Computed values

CdSeTe3Zn3 (#123) by LDA → theoretical energy band gap 0.00 eV
NbO4Ti (#119) by PBEsol → magnetization M 0.09 Bohr magnetons per atom